First-principles data

Nb4ZrS9Te [P3m1] by r2SCAN+D3(BJ) -> average volume per atom 21 Å³ per atom
Cd3SSeTe [Cm] by HISS+SOC -> average volume per atom 29 Å³ per atom
Ti2W3 [R-3m] by PET-OMAD-S (machine-learned potential) -> average volume per atom 16 Å³ per atom
CdSc2SiN4 [I-42m], under 10 GPa pressure by LDA -> average volume per atom 12 Å³ per atom
TiMo3Ga2C2 [P3m1] by r2SCAN+SOC -> average volume per atom 13 Å³ per atom
TiNb2Al9 [P-3m1] by PBEsol -> average volume per atom 16 Å³ per atom
YInGe2O7 [C2], +2% biaxial strain parallel to (001) by PET-OMAD-S (machine-learned potential) -> average volume per atom 14 Å³ per atom
ordered Al0.5Ga0.5P [P-4m2], superlattice, 2/2 stacking by PET-OMat-S+D3(BJ) (machine-learned potential) -> average volume per atom 20 Å³ per atom